Cr1 Ga2 Mo5 (P-4m2) | r2SCAN | Mo 4d orbital occupancy per atom: 5.3 | occupied Mo 4d band centre relative to EF: -2.67 eV | Cr 3d orbital occupancy per atom: 5.1 | occupied Cr 3d band centre relative to EF: -2.05 eV | Ga 4s orbital occupancy per atom: 1.0 | occupied Ga 4s band centre relative to EF: -7.69 eV
Ba3 O9 U2 Y1 (Cm) | r2SCAN+U | Ba 5p orbital occupancy per atom: 5.9 | Ba 5p-band center vs. VBM (occupied states): -13.90 eV | Y 4d orbital occupancy per atom: 1.2 | Y 4d-band center vs. VBM (occupied states): -4.79 eV | U 6d orbital occupancy per atom: 1.6 | U 6d-band center vs. VBM (occupied states): -5.33 eV
Y3Co4Si4 (Immm) | r2SCAN | Y 4d orbital occupancy per atom: 2.2 | occupied Y 4d band centre relative to EF: -2.61 eV | Co 3d orbital occupancy per atom: 8.0 | occupied Co 3d band centre relative to EF: -1.91 eV | Si 3p orbital occupancy per atom: 3.0 | occupied Si 3p band centre relative to EF: -3.25 eV
MgPtSi (Pnma) | r2SCAN | Pt 5d orbital occupancy per atom: 9.1 | occupied Pt 5d band centre relative to EF: -4.53 eV | Si 3p orbital occupancy per atom: 3.2 | occupied Si 3p band centre relative to EF: -4.34 eV
C₁₀H₁₄N₃NaO₅S (P-1) | r2SCAN+rVV10 | H 1s orbital occupancy per atom: 0.6 | H 1s-band center vs. VBM (occupied states): -6.85 eV | S 3p orbital occupancy per atom: 4.4 | S 3p-band center vs. VBM (occupied states): -1.33 eV
Ba1 Co1 Ge2 (Cmcm) | r2SCAN | Ge 4p orbital occupancy per atom: 3.2 | occupied Ge 4p band centre relative to EF: -2.39 eV
Bi1 Cu1 Se2 (Pnma) | r2SCAN+rVV10 | Bi 6s orbital occupancy per atom: 1.9 | Bi 6s-band center vs. VBM (occupied states): -11.07 eV | Bi 6p orbital occupancy per atom: 2.5 | Cu 3d orbital occupancy per atom: 9.7 | Cu 3d-band center vs. VBM (occupied states): -2.05 eV | Se 4p orbital occupancy per atom: 4.6
Hf2GeSi (Amm2) | r2SCAN | Si 3p orbital occupancy per atom: 2.8 | occupied Si 3p band centre relative to EF: -4.24 eV
Br6 In1 Mn1 Tb1 (P-31c) | r2SCAN+U+rVV10 | Tb 5d orbital occupancy per atom: 1.7 | Mn 3d orbital occupancy per atom: 5.2 | Mn 3d-band center vs. VBM (occupied states): -3.90 eV | In 5s orbital occupancy per atom: 2.0 | In 5s-band center vs. VBM (occupied states): -2.24 eV | In 5p orbital occupancy per atom: 0.8
Ba2 Cl2 Ni1 O10 Te4 (P-1) | r2SCAN+U | Ba 5p orbital occupancy per atom: 5.9 | Ba 5p-band center vs. VBM (occupied states): -10.54 eV | Ni 3d orbital occupancy per atom: 8.2 | Ni 3d-band center vs. VBM (occupied states): -2.55 eV | Te 5s orbital occupancy per atom: 1.4 | Te 5s-band center vs. VBM (occupied states): -8.21 eV
B1 F6 In1 Sn1 (C2) | r2SCAN+rVV10 | Sn 5p orbital occupancy per atom: 0.9 | Sn 5p-band center vs. VBM (occupied states): -3.65 eV | B 2p orbital occupancy per atom: 0.8 | B 2p-band center vs. VBM (occupied states): -7.53 eV | F 2p orbital occupancy per atom: 5.5 | F 2p-band center vs. VBM (occupied states): -4.97 eV
Ga1 Rh3 Zn3 (Cmmm) | r2SCAN | Rh 4d orbital occupancy per atom: 8.7 | occupied Rh 4d band centre relative to EF: -2.29 eV | Zn 3d orbital occupancy per atom: 10 | occupied Zn 3d band centre relative to EF: -6.99 eV | Ga 4s orbital occupancy per atom: 1.3 | occupied Ga 4s band centre relative to EF: -6.94 eV
Cr1 H6 O6 Rb3 (R-3c) | r2SCAN+U | H 1s orbital occupancy per atom: 0.3 | H 1s-band center vs. VBM (occupied states): -5.80 eV
BaMgZn (C2/m) | r2SCAN | Ba 5p orbital occupancy per atom: 6.0 | occupied Ba 5p band centre relative to EF: -14.20 eV | Zn 3d orbital occupancy per atom: 10 | occupied Zn 3d band centre relative to EF: -7.36 eV
I6 Na2 Nb1 (R-3) | r2SCAN+rVV10 | Nb 4d orbital occupancy per atom: 3.8 | Nb 4d-band center vs. VBM (occupied states): -2.97 eV | I 5p orbital occupancy per atom: 5.3 | I 5p-band center vs. VBM (occupied states): -2.44 eV
Ag3 Ge3 P6 Sn2 (I-43m) | r2SCAN | Ag 4d orbital occupancy per atom: 9.8 | Ag 4d-band center vs. VBM (occupied states): -4.99 eV | Sn 5s orbital occupancy per atom: 1.6 | Sn 5s-band center vs. VBM (occupied states): -6.98 eV | Sn 5p orbital occupancy per atom: 2.3 | Sn 5p-band center vs. VBM (occupied states): -4.10 eV
C2 Na1 Ni1 O6 (R-3) | r2SCAN+U | Ni 3d orbital occupancy per atom: 8.1 | occupied Ni 3d band centre relative to EF: -2.87 eV | C 2p orbital occupancy per atom: 1.3 | occupied C 2p band centre relative to EF: -6.39 eV | O 2p orbital occupancy per atom: 4.8 | occupied O 2p band centre relative to EF: -3.59 eV
Zr5Ni2Sb (I4/mcm) | r2SCAN | Sb 5p orbital occupancy per atom: 3.7 | occupied Sb 5p band centre relative to EF: -3.65 eV
ordered CuTe₀.₅S₁.₅ (Cc) | r2SCAN | Cu 3d orbital occupancy per atom: 9.7 | Cu 3d-band center vs. VBM (occupied states): -2.02 eV | Te 5s orbital occupancy per atom: 1.8 | Te 5s-band center vs. VBM (occupied states): -12.35 eV | Te 5p orbital occupancy per atom: 3.2 | S 3p orbital occupancy per atom: 4.7
Na3AuH4 (Pmn21) | r2SCAN | Au 5d orbital occupancy per atom: 9.7 | Au 5d-band center vs. VBM (occupied states): -3.89 eV | H 1s orbital occupancy per atom: 1.5 | H 1s-band center vs. VBM (occupied states): -3.46 eV
Au1 Mg4 Zn1 (I422) | r2SCAN | Au 5d orbital occupancy per atom: 9.8 | occupied Au 5d band centre relative to EF: -5.51 eV | Zn 3d orbital occupancy per atom: 10 | occupied Zn 3d band centre relative to EF: -7.83 eV
Cu3 Ga4 La2 Sn1 (P-4m2) | r2SCAN | Sn 5p orbital occupancy per atom: 2.7 | occupied Sn 5p band centre relative to EF: -3.75 eV
B4 Cr2 Mn1 Mo3 (Amm2) | r2SCAN | Mo 4d orbital occupancy per atom: 5.1 | occupied Mo 4d band centre relative to EF: -3.79 eV | Cr 3d orbital occupancy per atom: 5.1 | occupied Cr 3d band centre relative to EF: -2.39 eV | Mn 3d orbital occupancy per atom: 5.7 | occupied Mn 3d band centre relative to EF: -2.94 eV
Ga5 Mn2 Zr1 (I4/mmm) | r2SCAN | Ga 4p orbital occupancy per atom: 2.2 | occupied Ga 4p band centre relative to EF: -4.02 eV